Simulation summary

compound; symmetry; observed; method; remark; ΔHf [eV atom⁻¹]
Ge2CO2; I-4m2; -; PBE+D3; -; -0.61
TiTaW6; Pmmm; -; AM05; doubtful: it includes the strain energy of another functional's geometry; -0.07
Zr3N4; Fd-3m; -; PBEsol; -; -1.66
ordered Sn0.2Si0.8C; P3m1; -; PET-OMAD-S (machine-learned potential); -; 0.04
Li5Cr2Fe5O12; C2; -; PBE+U; -; -2.01
Au2AgCu; Fm-3m; -; r²SCAN; doubtful: it includes the strain energy of another functional's geometry; 0.01
HfN; F-43m; HfN (NaCl type, Fm-3m): formation enthalpy -369.4 kJ/mol; PBE; doubtful: it includes the strain energy of another functional's geometry; -1.39
AgZn2GaS4; Pmn2_1; -; PET-OMAD-S (machine-learned potential); -; -0.67
Ta2SiS; Amm2; -; PET-OMat-S (machine-learned potential); -; -0.15
BaSrTi2O6; Pm; -; r²SCAN; doubtful: it includes the strain energy of another functional's geometry; -3.44
W3VSi8; P2/m; -; LDA; doubtful: it includes the strain energy of another functional's geometry; -0.48
MnHgTe2; R3m; -; PET-OMat-S (machine-learned potential); not the ground state; -0.13